Computed values

trigonal ordered InSe0.75S0.25 (P3m1) by PBE+D3(BJ) → lattice parameter along the a axis 3.995 Å, c 16.62 Å
rhombohedral Hf4CN3 (R-3m), boron substituting for nitrogen (BN) (site 1 of 2), 16.7% B-doped by DFT-PBEsol → lattice parameter along the a axis 3.223 Å, c 31.57 Å, mean dopant–neighbour distance over the 6 closest atoms 2.328 Å, relative variation of the volume per atom 2.420 %
monoclinic TeSe (C2), antimony substituting for tellurium (SbTe) (site 2 of 2), 1 in every 18 substituted by DFT-PBE → lattice parameter along the a axis 13.49 Å, b-axis lattice constant 4.374 Å, c 7.918 Å, mean dopant–neighbour distance over the 2 closest atoms 2.697 Å, relative variation of the volume per atom -0.812 %
monoclinic ordered GeS0.4Te0.6 (Cm) by DFT-PBEsol → lattice parameter along the a axis 7.203 Å, b-axis lattice constant 4.020 Å, c 16.34 Å, angle between the a and c axes of the conventional cell 97.30 deg
CeMg2Si2-type BaPd2As2, antimony substituting for arsenic (SbAs), 25% Sb-doped by DFT-r2SCAN → lattice parameter along the a axis 4.424 Å, c 5.932 Å, mean dopant–neighbour distance over the 6 closest atoms 2.778 Å, relative variation of the volume per atom 4.308 %
Hf2TaC3 (Immm) by DFT-r2SCAN → lattice parameter along the a axis 3.231 Å, b-axis lattice constant 4.566 Å, c 9.707 Å
Sn2GeSiO8 (C2/m) by DFT (LDA) → lattice parameter along the a axis 8.995 Å, b-axis lattice constant 5.985 Å, c 4.518 Å
CoF2 (P42/mnm) by DFT-PBEsol → lattice parameter along the a axis 4.608 Å, c 3.187 Å; vs expt.: a = 4.7, c = 3.18 Å (rutile)